First-principles data

## bare β-Si3N4 (0001) surface, Si atom (in C8H19N2Si; bonded to H and 2 N, and to N of the surface) of reacted SiH2(NHtBu)2 (split into C8H19N2Si (on N and Si), H (on Si) and 2 × H (on N)), coverage 0.67 per nm²
HSE06 ΔSCF on r²SCAN+rVV10 geometries results
remark: not checked against measurements; the surface is metastable, as it has a lower form; other products may be lower
core-level Si 2p3/2 binding-energy shift (relative to Si bonded to 2 H and 2 N in gaseous SiH2(NHtBu)2): 0.88 eV